Calculated properties

* OsSi in Pm-3m, free-standing 1.18 nm diameter [110] nanowire, 36 atoms per repeat, as Os18Si18, 300 K, current along the wire: RPBE on rescaled r2SCAN geometries (remark: not checked against measurements; functionals differ widely on its moments; its moments gain little, and may vanish with more k-points) ballistic conductance (Fermi level shifted by -0.2 eV) 7.35 G₀, ballistic conductance (Fermi level shifted by -0.1 eV) 9.37 G₀, ballistic conductance (Fermi level shifted by +0.1 eV) 7.83 G₀, ballistic conductance (Fermi level shifted by +0.2 eV) 5.97 G₀
* Al3Ti in I4/mmm, free-standing 0.43 nm diameter [001] nanowire, D022 structure, 8 atoms per repeat, as Al6Ti2, 300 K, current along the wire: RPBE on rescaled r2SCAN geometries (remark: not checked against measurements; partly reconstructed from the ideal cut) ballistic conductance 2.00 G₀, ballistic conductance per cross-sectional area 1.04 ×10¹⁵ S/m², ratio to the bulk's ballistic conductance per area 2.12, ratio to the bulk's conductivity (at the same constant relaxation time) 3.55, share of the ballistic conductance in the majority spin channel 25 %
* RhSi in Pnma, free-standing 0.94 nm diameter [100] nanowire, 28 atoms per repeat, as Rh14Si14, 300 K, current along the wire: r2SCAN (remark: not checked against measurements; partly reconstructed from the ideal cut; very sensitive to the Fermi level) ballistic conductance 2.25 G₀, ballistic conductance per cross-sectional area 0.252 ×10¹⁵ S/m², ratio to the bulk's ballistic conductance per area 2.16, ratio to the bulk's conductivity (at the same constant relaxation time) 2.59
* cubic IrAl in Pm-3m, freestanding [100]-oriented nanowire, 2.44 nm in diameter,, 104 atoms per repeat, as Al52Ir52, 300 K, current along the wire: RPBE on rescaled r2SCAN geometries (remark: not checked against measurements) ballistic conductance (Fermi level shifted by -0.2 eV) 35.3 G₀, ballistic conductance (Fermi level shifted by -0.1 eV) 33.3 G₀, ballistic conductance (Fermi level shifted by +0.1 eV) 28.8 G₀, ballistic conductance (Fermi level shifted by +0.2 eV) 27.7 G₀
* trigonal Pt2Al3 in P-3m1, freestanding [0001]-oriented nanowire, 1.25 nm in diameter,, 40 atoms per repeat, as Al24Pt16, 300 K, current along the wire: PBEsol + non-self-consistent spin-orbit coupling on rescaled r2SCAN geometries (remark: not checked against measurements) ballistic conductance 6.72 G₀, ballistic conductance per cross-sectional area 0.425 ×10¹⁵ S/m², ratio to the bulk's ballistic conductance per area 1.40, ratio to the bulk's conductivity (at the same constant relaxation time) 0.528
* orthorhombic HfSi2 in Cmcm, freestanding [001]-oriented nanowire, 0.41 nm in diameter,, 3 atoms per repeat, as HfSi2, 300 K, current along the wire: PBEsol + non-self-consistent spin-orbit coupling on rescaled r2SCAN geometries (remark: not checked against measurements; functionals differ widely on its moments; very sensitive to the Fermi level) ballistic conductance 1.54 G₀, ballistic conductance per cross-sectional area 0.902 ×10¹⁵ S/m², ratio to the bulk's ballistic conductance per area 2.17, ratio to the bulk's conductivity (at the same constant relaxation time) 1.17
* TaC in Fm-3m, free-standing 0.76 nm diameter [100] nanowire, 18 atoms per repeat, as Ta9C9, 300 K, current along the wire: PBEsol on rescaled r2SCAN geometries (remark: not checked against measurements) ballistic conductance 5.03 G₀, ballistic conductance per cross-sectional area 0.877 ×10¹⁵ S/m², ratio to the bulk's ballistic conductance per area 0.923, ratio to the bulk's conductivity (at the same constant relaxation time) 0.746
* cubic TaN in Fm-3m, freestanding [100]-oriented nanowire, 0.61 nm in diameter,, 12 atoms per repeat, as Ta6N6, 300 K, current along the wire: PBEsol + non-self-consistent spin-orbit coupling on rescaled r2SCAN geometries (remark: not checked against measurements; partly reconstructed from the ideal cut) ballistic conductance (Fermi level shifted by -0.2 eV) 3.62 G₀, ballistic conductance (Fermi level shifted by -0.1 eV) 3.55 G₀, ballistic conductance (Fermi level shifted by +0.1 eV) 4.45 G₀, ballistic conductance (Fermi level shifted by +0.2 eV) 4.81 G₀
* Pt2Si in I4/mmm, free-standing 0.45 nm diameter [001] nanowire, 6 atoms per repeat, as Pt4Si2, 300 K, current along the wire: PBEsol + non-self-consistent spin-orbit coupling on rescaled r2SCAN geometries (remark: not checked against measurements; partly reconstructed from the ideal cut; gapped, so only thermal carriers conduct and the value is very unsure) ballistic conductance 0.510 G₀, ballistic conductance per cross-sectional area 0.256 ×10¹⁵ S/m², ratio to the bulk's ballistic conductance per area 0.275, ratio to the bulk's conductivity (at the same constant relaxation time) 0.0681
* orthorhombic TiSi2 in Cmcm, freestanding [100]-oriented nanowire, 1.47 nm in diameter,, 42 atoms per repeat, as Ti14Si28, 300 K, current along the wire: PBEsol on rescaled r2SCAN geometries (remark: not checked against measurements; functionals differ widely on its moments; its moments gain little, and may vanish with more k-points) ballistic conductance 6.48 G₀, ballistic conductance per cross-sectional area 0.301 ×10¹⁵ S/m², ratio to the bulk's ballistic conductance per area 0.796, ratio to the bulk's conductivity (at the same constant relaxation time) 0.292
* cubic Nb3Al in Pm-3n, freestanding [111]-oriented nanowire, 0.63 nm in diameter,, 16 atoms per repeat, as Al4Nb12, 300 K, current along the wire: PBEsol on rescaled r2SCAN geometries (remark: not checked against measurements; partly reconstructed from the ideal cut; functionals differ widely on its moments; its moments gain little, and may vanish with more k-points; gapped, so only thermal carriers conduct and the value is very unsure) ballistic conductance 0.407 G₀, ballistic conductance per cross-sectional area 0.103 ×10¹⁵ S/m², ratio to the bulk's ballistic conductance per area 0.102, ratio to the bulk's conductivity (at the same constant relaxation time) 0.0411